Calculated properties

ωB97M-V//r2SCAN+rVV10 run on OH-terminated amorphous SiO₂ (4.1 OH nm⁻²), tetrakis(dimethylamido)hafnium adsorbed on a full inhibitor layer of CF3COOH (bound by CF3COOH + OH* → C2O2F3* + H2O; 3.4 per nm²), 1.45 nm² surface unit cell (remark: not checked against measurements; one patch of a glass that a learned potential made; the slab has a lower form) finished: molecular adsorption energy (negative if bound) = -0.68 eV
rev-vdW-DF2//r2SCAN+rVV10 run on bare W(110), trimethylaluminium adsorbed on a full inhibitor layer of aniline (bound by aniline → C6H6N* + ½ H2; 2.0 per nm²), less one molecule per cell,, 1.48 nm² cell (remark: not checked against measurements) finished: molecular adsorption energy (negative if bound) = -1.88 eV
r2SCAN+rVV10 run on OH-terminated amorphous Al₂O₃ (7.2 OH nm⁻²), MoCl5 adsorbed on a full inhibitor layer of (dimethylamino)dimethyl(octyl)silane (bound by SiMe2(nOct)(NMe2) + H* → SiC10H23* + C2H7N; 2.7 per nm²), less one molecule per cell,, 1.11 nm² surface unit cell (remark: not checked against measurements; energies may be too low, as the slab itself rearranged; it binds more strongly between the inhibitors; one patch of a glass that a learned potential made; the slab has a lower form) finished: molecular adsorption energy (negative if bound) = -0.87 eV
HSE06-D3(BJ)//r2SCAN+rVV10 run on OH-terminated amorphous HfO₂ (6.7 OH nm⁻²), H2O adsorbed on a full inhibitor layer of trimethoxy(propyl)silane (bound by Si(nPr)(OMe)3 + H* → SiC5H13O2* + CH4O; 2.5 per nm²), 1.19 nm² surface unit cell (remark: r2SCAN+rVV10 missed its lab check on layers' densities and losses; one patch of a glass that a learned potential made) finished: molecular adsorption energy (negative if bound) = -0.58 eV
rev-vdW-DF2//r2SCAN+rVV10 run on bare Ru(0001), tetrakis(ethylmethylamido)hafnium adsorbed on a full inhibitor layer of ethanol (bound by EtOH → C2H5O* + ½ H2; 5.7 per nm²), less one molecule per cell,, 1.57 nm² cell (remark: not checked against measurements) finished: molecular adsorption energy (negative if bound) = -0.65 eV
r2SCAN+rVV10 run on bare copper(111), (cyclopentadienyl)tris(dimethylamido)hafnium adsorbed, 0.88 nm² surface unit cell (remark: crowded by its periodic images) finished: molecular adsorption energy (negative if bound) = -1.37 eV
r2SCAN+rVV10 run on bare molybdenum(110), bis(ethylcyclopentadienyl)ruthenium adsorbed on a full inhibitor layer of butanal (bound by butanal → C4H7O* + ½ H2; 5.9 per nm²), 1.54 nm² surface unit cell (remark: not checked against measurements) finished: molecular adsorption energy (negative if bound) = -0.61 eV
rev-vdW-DF2//r2SCAN+rVV10 run on bare TiN(100) surface, methanethiol adsorbed, 1.16 nm² surface unit cell (remark: not checked against measurements) finished: molecular adsorption energy (negative if bound) = -0.72 eV
rev-vdW-DF2//r2SCAN+rVV10 run on non-crystalline Si₃N₄ with 4.3 surface NH₂ and 4.3 surface NH per square nanometer, Mo(CO)6 adsorbed on a full inhibitor layer of butanal (bound by butanal → C4H8O*; 0.9 per nm²), 1.16 nm² surface unit cell (remark: not checked against measurements; one patch of a glass that a learned potential made; the slab has a lower form) finished: molecular adsorption energy (negative if bound) = -0.46 eV